{"compound": "scheelite-type LuVO₄", "method": "DFT (r2SCAN)", "r2SCAN electronic dielectric constant": 4.84}
{"compound": "orthorhombic NaSnCl₃", "space_group": "Pna2₁", "method": "DFT (r2SCAN)", "r2SCAN electronic dielectric constant": 3.63}
{"compound": "AgSbF4", "space_group": "C2221", "method": "DFT (r2SCAN)", "r2SCAN electronic dielectric constant": 2.99}
{"compound": "ZrSnO3", "space_group": "R3m", "method": "DFT (r2SCAN)", "r2SCAN electronic dielectric constant": 5.33}